Simulation summary

Calculations on the reaction Ru(tmm)(CO)3 → Ru(tmm)(CO)2* + CO* (Ru(tmm)(CO)3 = tricarbonyl(trimethylenemethane)ruthenium) at a full inhibitor layer of p-toluidine (bound by toluidine → C7H8N* + ½ H2; 1.9 per nm²), less one molecule per cell, on bare Ru(0001) slab (1.57 nm² surface unit cell) with r2SCAN+rVV10 (remark: not checked against measurements; an unconfirmed saddle) yield a transition-state energy relative to the separated reactants of -3.42 eV, an Ea from the adsorbed state of 0.59 eV and a shift of the transition-state energy by the inhibitor, inhibited less uninhibited surface, each at its best site of 0.51 eV.

With transition-state theory on r2SCAN+rVV10, we obtain for Mo(CO)6 adsorbed on (101) surface of α-cristobalite SiO2 with 4.9 Si–H bonds per nm² (10 Pa gas pressure, 1.63 nm² cell) (remark: not checked against measurements) a log10 of the equilibrium fractional coverage by the intact molecule at 250 °C, ignoring reactions of -9.5.

Calculations on the reaction Ru(EtCp)2 → C14H17Ru* + H* (by C-H scission, on the surface's metal atoms; Ru(EtCp)2 = bis(ethylcyclopentadienyl)ruthenium) at a full inhibitor layer of octylphosphonic acid (bound by OctPO3H2 → PC8H18O3* + ½ H2; 5.0 per nm²) on clean TiN(100) surface (1.78 nm² surface unit cell) with rev-vdW-DF2//r2SCAN+rVV10 (remark: not checked against measurements; from a constrained structure, not a true saddle; its electronic state is in doubt) yield an Ea from the adsorbed state of 3.65 eV.

Calculations on the reaction MoO2Cl2 → MoOCl2* + O* at a full inhibitor layer of butanethiol (bound by BuSH → C4H9S* + ½ H2; 6.1 per nm²) on bare W(110) slab (10 Pa gas pressure, 1.48 nm² cell) with transition-state theory on rev-vdW-DF2//r2SCAN+rVV10 (remark: not checked against measurements; from a constrained structure, not a true saddle; the adsorbed precursor is ionized, so this holds only at about one per cell; the inhibitors move aside, over an unknown barrier; the top may be a constrained point on the way into the layer; with estimated vibrations) yield a log10 of the rate constant from the adsorbed state in s⁻¹ at 400 °C of -10.8.

Calculations on a full inhibitor layer of CF3C2H4SH (bound by CF3C2H4SH + OH* → C3H4SF3* + H2O) on amorphous HfO2 with 6.7 OH/nm² (grafting density 3.3 molecules/nm², 1.19 nm² simulation cell) with HSE06-D3(BJ)//r2SCAN+rVV10 (remark: r2SCAN+rVV10 missed its lab check on layers' densities and losses; one patch of a glass that a learned potential made) yield a mean reaction energy, ΔE_rxn, per molecule of -0.33 eV.

Calculations on tetrakis(dimethylamido)hafnium adsorbed on a full inhibitor layer of butyltrihydroxysilane (bound by Si(nBu)(OH)3 → SiC4H11O3* + ½ H2; 5.4 per nm²) on bare Cu(111) slab (1.48 nm² surface unit cell) with rev-vdW-DF2//r2SCAN+rVV10 (remark: not checked against measurements; the reference layer relaxed to a lower form) yield an energy of molecular adsorption, with negative values meaning bound of -0.46 eV.